According to BLYP, In-site Rh (RhIn) in Ni3Sn-type InNi3 (on 1 of 6 sublattice sites) (remark: doubtful: the average over energy may be far from the value at the Fermi level itself, and can even change the other way) has a spin polarisation near the Fermi level of -17.76 %.

At the r²SCAN level, the (001) surface of Au3Cu2 (Immm) (22.5 Å film) shows a density of states within about 0.2 eV of the Fermi level of 0.275 states/eV per atom.

According to PBEsol, the (100) surface of Li2RaSiS4 (I-42m) (9.9 Å film) has a computed smallest direct gap of 2.639 eV.

At the HSE03+SOC level, Ni-site Sn (SnNi) in D011 nickel trialuminide (on 1 of 8 sublattice sites) shows a density of states within about 0.4 eV of the Fermi level of 0.220 states/eV per atom.

At the PBEsol level, Sn-site Si (SiSn) in SnIrNp (P-62m, No. 189) (on 1 of 9 sublattice sites) shows a lattice constant a of 7.239 Å, a lattice constant c of 3.971 Å, a mean distance from the doped site to its 4 nearest neighbours of 2.553 Å and a change in volume per atom of -1.535 %.

At the HSE06 level, the (11-20) facet of RhCoLa2O6 (R-3, No. 148) (11.2 Å thick layer) shows a net magnetic moment of 0.40 μB per atom.

At the HSE06 level, the (010) facet of Ag2SiSeTe2 (Cmc21, No. 36) (11.1 Å thick layer) shows a mean distance to the nearest neighbour of 2.492 Å, a distance between the film's outermost nuclei of 9.221 Å and a shortest distance between two atoms of 2.163 Å.

According to HSE06, O substituting for S (site 2 of 2) in Y4GaAsS2 (P2/m) (1 in 8) has a density of states within about 0.4 eV of the Fermi level of 0.236 states/eV per atom.

At the HSE06 level, CoPdAs6 (C2/m) (remark: doubtful) shows a density of states within about 0.4 eV of the Fermi level of 0.295 states/eV per atom.

At the r2SCAN+D3(BJ) level, Se-site Cu (CuSe) (site 1 of 2) in beta-selenium dioxide (on 1 of 16 sublattice sites) (remark: doubtful: the cell's symmetry or starting geometry may have kept it from a lower structure) shows a net spin moment of the cell of 3 μB and a largest spin moment on one atom of 1.064 μB.

According to HISS+SOC, the (11-20) facet of ordered Mg0.5Cd0.5S0.5Te0.5 (R3m, No. 160) (10.8 Å thick layer) has an electron affinity of 3.48 eV.

At the r2SCAN+rVV10 level, the (010) surface of LaNi2Zn5 (Immm) (3.6 Å film) shows a surface energy of 1.44 J/m².

At the HISS level, the (110) facet of magnesium cyanamide (I-42d, No. 122) (6.3 Å thick layer) shows an ionization potential of 7.80 eV.

At the PBEsol level, the (0001) facet of Mo3Nb (R-3m, No. 166) (3.7 Å thick layer) shows a work function of 3.90 eV.

According to r²SCAN, a neutral Al vacancy (VAl) (7-fold site) in Al7Cu2Y2Ca (C2/m, No. 12) (36-atom supercell) has a density of states within about 0.4 eV of the Fermi level of 0.416 states/eV per atom.

According to r²SCAN, the (001) surface of Sc3InN4 (Pmmn) (12.7 Å film) has a surface energy of 1.96 J/m².

According to PBEsol, the (11-20) facet of CoFe7 (P-6m2, No. 187) (6.1 Å thick layer) (remark: doubtful) has a net magnetic moment of 1.00 μB per atom.

At the r²SCAN level, Si-site Sb (SbSi) in Hf3Si2 (P4/mbm, No. 127) (on 1 of 12 sublattice sites) shows a density of states within about 0.4 eV of the Fermi level of 0.595 states/eV per atom.

At the r²SCAN level, a neutral Pd-on-Mg antisite (next to 2 Ca, 9 Mg and 1 Pd) in CaMg11Pd (P-1) (26-atom cell) shows a mean outward shift of the defect site's first shell of neighbours of -0.114 Å and a largest shift of a host atom of 0.561 Å.

At the HSE12 level, the (110) facet of Rh4Mo (I4/m, No. 87) (8.5 Å thick layer) (remark: doubtful: it includes the strain energy of another functional's geometry) shows a surface energy of 2.67 J/m².

According to PBEsol, the (100) facet of AlPd2Sr2 (Fdd2, No. 43) (5.1 Å thick layer) has a density of states within about 0.2 eV of the Fermi level of 0.607 states/eV per atom.

At the AM05 level, the (11-20) surface of Co3PtCu3 (R3m) (6.4 Å film) shows a net magnetic moment of 0.79 μB per atom.

At the PBEsol level, a (11-20) film of Co3Cu (about 7 Å thick ({110} on the underlying cubic axes)) shows a net magnetic moment of 1.25 μB per atom.

According to MACE-MPA-0 (machine-learned potential), Ni substituting for Cu (site 2 of 2) in Cu2SnS3 (Cc) (1 in 12) has a substitution energy of 0.26 eV.